DFT results

- rock-salt InP (Fm-3m), -1.5% uniaxial strain along [111]: GFN1-xTB (tight binding) energy relative to the unstrained cell 1.061 meV/atom, uniaxial stress, positive in tension -1.140 GPa
- orthorhombic PbSi4C (No. 44), ε = -3.6% along [010], all other strain components zero: HSE06 (remark: doubtful) energy relative to the unstrained cell 13.74 meV/atom
- rhombohedral ordered MgS0.5Te0.5 (No. 160), strained +1.5% in shear between [1-100] and [0001]: PET-OMat-S (machine-learned potential) energy relative to the unstrained cell 0.230 meV/atom, shear stress 0.180 GPa
- rhombohedral ordered Mg0.5Cd0.5Te (No. 160), uniaxially strained by -3% along [0001]: PET-OMAD-S (machine-learned potential) energy relative to the unstrained cell 3.987 meV/atom, uniaxial stress, positive in tension -1.268 GPa
- cubic Fr2BaSrF6 (No. 225), (111) plane strained biaxially by -2%: r²SCAN (remark: doubtful: the cell may not be fully relaxed) energy relative to the unstrained cell 2.773 meV/atom, mean in-plane stress, positive in tension -0.930 GPa
- spinel ZnGa2O4 (Fd-3m), +1.5% uniaxial strain along [110]: BEEF-vdW energy relative to the unstrained cell 1.489 meV/atom, uniaxial stress, positive in tension 3.075 GPa
- ilmenite-type ZnTiO3 (R-3), +1.5% uniaxial strain along [0001]: PET-OMat-S+D3(BJ) (machine-learned potential) energy relative to the unstrained cell 1.360 meV/atom, uniaxial stress, positive in tension 2.744 GPa
- GaAl2P3 (P3m1), -0.8% uniaxial strain along [0001]: r²SCAN energy relative to the unstrained cell 0.713 meV/atom, uniaxial stress, positive in tension -1.354 GPa